First-principles data

With TPSSh, we obtain for MgHfPt2Sb2 in Fdd2 a theoretical widest gap near the Fermi level of 0.268 eV and a theoretical gap between filled and empty levels of 0.268 eV.